Simulation summary

| Formula | Case | Functional | Remark | ¹¹⁵In NMR quadrupolar coupling parameter C_Q [MHz] | EFG asymmetry parameter η |
|---|---|---|---|---|---|
| amorphous In-Zn oxide (In:Zn = 5:1) | In atom (bonded to 6 O; 2.80 Å from the defect) at interstitial H (charge -1; as H on metal; nearest metals In at 1.8 Å, In at 2.1 Å, In at 2.8 Å, In at 3.1 Å and In at 3.2 Å) | DFT (r2SCAN) | such values missed their lab check, which had only other elements; a learned potential made the glass; usually not the lowest form at this charge | 171 | 0.62 |